{"compound": "YbMo₂Al₄(101) surface", "space_group": "#139", "system": "outermost layer half a plane of Yb, subsurface Mo", "method": "DFT-r2SCAN", "surface formation energy [J m-2]": 1.81}
{"compound": "Hg₂Ge₂As₃P(100) surface", "space_group": "#5", "system": "outermost layer half a plane of As, subsurface HgGe", "method": "r2SCAN+rVV10", "surface formation energy [J m-2]": 0.69}
{"compound": "chalcopyrite CdGeAs₂(001) surface", "space_group": "#122", "system": "outermost layer half a plane of As, subsurface CdGe", "method": "r2SCAN+rVV10", "surface formation energy [J m-2]": 0.82}
{"compound": "MgSn₅Te₆(131) surface", "space_group": "#12", "system": "outermost layer Te, subsurface MgSn₅Te₄", "method": "r2SCAN+rVV10", "surface formation energy [J m-2]": 0.34}
{"compound": "Mg₂Pd₃Sn(11-20) surface", "space_group": "#164", "system": "outermost layer Mg₂Pd₃Sn, subsurface Mg₂Pd₃Sn", "method": "DFT-r2SCAN", "surface formation energy [J m-2]": 1.06}
{"compound": "Hf6CN2", "space_group": "P-31m", "system": "(10-10) surface, ending in Hf2N over Hf2C", "method": "DFT-r2SCAN", "surface formation energy [J m-2]": 2.26}
{"compound": "Cu₄HfTe₄(001) surface", "space_group": "#121", "system": "outermost layer Cu, subsurface 2 Te", "method": "r2SCAN+rVV10", "surface formation energy [J m-2]": 0.60}
{"compound": "Ba₃(BO₃)₂(10-11) surface", "space_group": "#167", "system": "outermost layer O, subsurface BaBO", "method": "DFT-r2SCAN", "surface formation energy [J m-2]": 0.85}
{"compound": "NaLa6OsI12", "space_group": "R-3", "system": "(10-11) surface, ending in half a plane of Na over I", "method": "r2SCAN+rVV10", "surface formation energy [J m-2]": 0.23}
{"compound": "TeSe₂(111) surface", "space_group": "#12", "system": "outermost layer TeSe₂, subsurface TeSe₂", "method": "r2SCAN+rVV10", "surface formation energy [J m-2]": 0.25}
{"compound": "BaMg₂Bi₂(103) surface", "space_group": "#139", "system": "outermost layer Mg, subsurface Bi", "method": "r2SCAN+rVV10", "surface formation energy [J m-2]": 0.50}
{"compound": "YNiBC(100) surface", "space_group": "#129", "system": "outermost layer YNiBC, subsurface YNiBC", "method": "DFT-r2SCAN", "surface formation energy [J m-2]": 2.29}
{"compound": "Ca2Rh2Ga3Sn", "space_group": "Cm", "system": "(010) surface, ending in Ca2Rh2Ga3Sn over Ca2Rh2Ga3Sn", "method": "DFT-r2SCAN", "surface formation energy [J m-2]": 1.23}
{"compound": "LiCuVO₄(001) surface", "space_group": "#74", "system": "outermost layer half a plane of Li, subsurface 2 O", "method": "DFT-r2SCAN", "surface formation energy [J m-2]": 0.47}
{"compound": "Sc₄C₃(100) surface", "space_group": "#220", "system": "outermost layer half a plane of C, subsurface 2 Sc", "method": "DFT-r2SCAN", "surface formation energy [J m-2]": 1.90}
{"compound": "La₂ZrS₅(001) surface", "space_group": "#62", "system": "outermost layer 3 S, subsurface S, Zr, La₂S, La₂S, Zr, S, 3 S and 2 S", "method": "DFT-r2SCAN", "surface formation energy [J m-2]": 0.56}
{"compound": "AgIn3P2Se2", "space_group": "P-4m2", "system": "(114) surface, ending in AgIn3P2Se2 over AgIn3P2Se2", "method": "r2SCAN+rVV10", "surface formation energy [J m-2]": 0.64}
{"compound": "ScPdPtGa(110) surface", "space_group": "#216", "system": "outermost layer ScPdPtGa, subsurface ScPdPtGa", "method": "DFT-r2SCAN", "surface formation energy [J m-2]": 1.24}
{"compound": "Ca₁₁Bi₁₀(110) surface", "space_group": "#139", "system": "outermost layer half a plane of Bi, subsurface 2 Bi and Ca₄Bi₂", "method": "r2SCAN+rVV10", "surface formation energy [J m-2]": 0.75}
{"compound": "NaPr₂OsO₆(010) surface", "space_group": "#14", "system": "outermost layer O, subsurface O and Pr", "method": "DFT-r2SCAN", "surface formation energy [J m-2]": 1.40}
{"compound": "NiGaGe(110) surface", "space_group": "#216", "system": "outermost layer half a plane of NiGaGe, subsurface NiGaGe", "method": "DFT-r2SCAN", "surface formation energy [J m-2]": 1.28}
{"compound": "LaAlO₃(001) surface", "space_group": "#74", "system": "outermost layer half a plane of O, subsurface O", "method": "DFT-r2SCAN", "surface formation energy [J m-2]": 1.68}
{"compound": "La₃BiAsO(10-1) surface", "space_group": "#11", "system": "outermost layer Bi, subsurface 2 La", "method": "r2SCAN+rVV10", "surface formation energy [J m-2]": 1.09}
{"compound": "Sr₂ZnGe₂O₇(100) surface", "space_group": "#113", "system": "outermost layer O, subsurface Sr", "method": "DFT-r2SCAN", "surface formation energy [J m-2]": 1.14}
{"compound": "CrGa(11-20) surface", "space_group": "#166", "system": "outermost layer 2 Ga, subsurface 2 Cr", "method": "DFT-r2SCAN", "surface formation energy [J m-2]": 1.31}
{"compound": "SnO₂(110) surface", "space_group": "#60", "system": "outermost layer O, subsurface Sn, O and O", "method": "DFT-r2SCAN", "surface formation energy [J m-2]": 1.45}
{"compound": "IrSn4", "space_group": "P3121", "system": "(10-10) surface, ending in half a plane of Sn over Sn", "method": "DFT-r2SCAN", "surface formation energy [J m-2]": 0.86}
{"compound": "mullite-type Bi₂Ga₂Al₂O₉(010) surface", "system": "outermost layer Bi (out of BiGa), subsurface 2 O, Ga (out of BiGa) and O", "method": "DFT-r2SCAN", "surface formation energy [J m-2]": 0.90}
{"compound": "Sm₅Ir₂(110) surface", "space_group": "#15", "system": "outermost layer Sm, subsurface Ir", "method": "DFT-r2SCAN", "surface formation energy [J m-2]": 1.11}
{"compound": "ullmannite-type IrSbSe(110) surface", "system": "outermost layer Se, subsurface Ir₂SbSe", "method": "DFT-r2SCAN", "surface formation energy [J m-2]": 1.50}
{"compound": "Ag2Cu(NO3)4", "space_group": "P-1", "system": "(011) surface, ending in 2 O over O", "method": "DFT-r2SCAN", "surface formation energy [J m-2]": 0.12}
{"compound": "SbO(PO₄)", "space_group": "#15", "system": "(001) surface plane, outermost layer half a plane of Sb, subsurface O", "method": "DFT-r2SCAN", "surface formation energy [J m-2]": 1.41}